Calculated properties

HSE06 predicts that C$_{16}$H$_{16}$N$_{2}$O$_{10}$Zn [#1] has a calculated band gap of 4.01 eV.

r2SCAN+rVV10 predicts that LaGaTe$_{2}$ [#166] has a shear modulus of 20.3 GPa, a Young's modulus of 50.4 GPa, a Poisson ratio of 0.24, a density of 5.68 g/cm³, a hydrostatic bulk modulus of 32.2 GPa and a universal anisotropy index of 1.9.

r²SCAN gives PdPt2Sn4 [R-3m] an interband ε2 (3 eV) of 16 and an interband ε2 (5 eV) of 7.7.

r²SCAN gives Y$_{3}$Ag$_{4}$Si$_{4}$ [#71] a unscreened plasma energy of free electrons of 3.41 eV, a least unscreened plasma energy over polarisations of 2.45 eV, a lowest plasmon of 13.90 eV, a sunlight absorbed by an opaque piece of 49 %, a daylight through a 10 nm film of 39 % and a width of hyperbolic range of 0.00 eV.